Computed values

Li2CoSnS4 (space group Pc) was studied in r2SCAN and PBEsol+U (remark: signs depend on the cell's orientation), where its piezoelectric stress coefficient (e11) equals -0.22 C/m², its piezoelectric stress coefficient (e12) equals 0.13 C/m², its piezoelectric stress coefficient (e13) equals 0.13 C/m², its piezoelectric stress coefficient (e15) equals 0.05 C/m², its piezoelectric stress coefficient (e24) equals -0.06 C/m² and its piezoelectric stress coefficient (e26) equals 0.10 C/m².
LiYMo3O8 (space group P3m1) was studied in r2SCAN+U and HSE06 (remark: signs depend on the cell's orientation), where its piezoelectric stress coefficient (e15) equals -0.30 C/m², its piezoelectric stress coefficient (e22) equals 0.08 C/m², its piezoelectric stress coefficient (e31) equals 0.07 C/m² and its piezoelectric stress coefficient (e33) equals 0.22 C/m².
Cd2Si2As3P (space group C2) was studied in r2SCAN (remark: signs depend on the cell's orientation), where its piezoelectric stress coefficient (e14) equals 0.12 C/m², its piezoelectric stress coefficient (e16) equals 0.01 C/m², its piezoelectric stress coefficient (e21) equals 0.12 C/m², its piezoelectric stress coefficient (e22) equals -0.03 C/m², its piezoelectric stress coefficient (e23) equals -0.15 C/m² and its piezoelectric stress coefficient (e25) equals -0.07 C/m².
Within r2SCAN, lutetium calcium oxyborate (space group Cm) (remark: signs depend on the cell's orientation) is found to have a piezoelectric stress coefficient (e31) of 0.31 C/m², a piezoelectric stress coefficient (e32) of 0.57 C/m², a piezoelectric stress coefficient (e33) of -0.19 C/m² and a piezoelectric stress coefficient (e35) of -0.16 C/m².
Within r2SCAN+rVV10 and r2SCAN, Ba4TiP4 (space group P-43n) (remark: signs depend on the cell's orientation) is found to have a piezoelectric stress coefficient (e14) of 0.12 C/m².
Al3AsSe3 (space group Cm) was studied in r2SCAN+rVV10 and r2SCAN (remark: signs depend on the cell's orientation), where its piezoelectric stress coefficient (e11) equals 0.16 C/m², its piezoelectric stress coefficient (e12) equals 0.08 C/m², its piezoelectric stress coefficient (e13) equals -0.04 C/m², its piezoelectric stress coefficient (e15) equals 0.10 C/m², its piezoelectric stress coefficient (e24) equals 0.08 C/m² and its piezoelectric stress coefficient (e26) equals 0.08 C/m².
Within r2SCAN+rVV10 and r2SCAN, Sr2GeS4 (space group Ama2) (remark: signs depend on the cell's orientation) is found to have a piezoelectric stress coefficient (e15) of -0.60 C/m², a piezoelectric stress coefficient (e24) of 0.17 C/m², a piezoelectric stress coefficient (e31) of -0.40 C/m², a piezoelectric stress coefficient (e32) of 0.02 C/m² and a piezoelectric stress coefficient (e33) of 0.40 C/m².
Within r2SCAN and HSE06, CuZrTiO5 (space group P212121) (remark: signs depend on the cell's orientation) is found to have a piezoelectric stress coefficient (e14) of 0.22 C/m², a piezoelectric stress coefficient (e25) of -0.09 C/m² and a piezoelectric stress coefficient (e36) of 0.00 C/m².
Within r2SCAN, Cu2ZnSnSeS3 (space group P1) (remark: signs depend on the cell's orientation) is found to have a piezoelectric stress coefficient (e31) of -0.04 C/m², a piezoelectric stress coefficient (e32) of 0.01 C/m², a piezoelectric stress coefficient (e33) of -0.01 C/m², a piezoelectric stress coefficient (e34) of 0.00 C/m², a piezoelectric stress coefficient (e35) of 0.00 C/m² and a piezoelectric stress coefficient (e36) of 0.16 C/m².
KTbP4O12 (space group P21) was studied in r2SCAN (remark: signs depend on the cell's orientation), where its piezoelectric stress coefficient (e34) equals -0.10 C/m² and its piezoelectric stress coefficient (e36) equals -0.06 C/m².
Within r2SCAN, ordered Hf0.5Zr0.5O2 (space group I41md) (remark: signs depend on the cell's orientation) is found to have a piezoelectric stress coefficient (e15) of 0.01 C/m², a piezoelectric stress coefficient (e31) of 0.01 C/m² and a piezoelectric stress coefficient (e33) of 0.01 C/m².
Within r2SCAN+rVV10 and r2SCAN, Nb3TeI7 (space group P3m1) (remark: signs depend on the cell's orientation) is found to have a piezoelectric stress coefficient (e15) of 0.03 C/m², a piezoelectric stress coefficient (e22) of 0.13 C/m², a piezoelectric stress coefficient (e31) of -0.02 C/m² and a piezoelectric stress coefficient (e33) of 0.25 C/m².